According to RPBE, S diffusion along the coincidence interface of Cu(111) with β-Si3N4(0001) (9:1 surface unit cells, twist angle 0°, in-plane strain in Si3N4 of -0.3% and -0.3%) (remark: the same calculation in r2SCAN missed its lab check; an idealized interface) has an energy of substitutional S relative to the lowest-energy S configuration there of 0.00 eV, a relative energy of the substitutional S–vacancy pair on Cu sites, referenced to the most stable S state there of 0.10 eV and a relative energy of the S interstitial or interstitialcy, referenced to the most stable S state there of 0.20 eV.
At the RPBE level, S grain boundary diffusion along the Σ9 (221)[1-10] symmetric tilt boundary in fcc Cu (remark: the same calculation in r2SCAN missed its lab check) shows an energy of substitutional S relative to the lowest-energy S configuration there of 0.00 eV, a relative energy of the substitutional S–vacancy pair on Cu sites, referenced to the most stable S state there of 0.29 eV and a relative energy of the S interstitial or interstitialcy, referenced to the most stable S state there of 0.25 eV.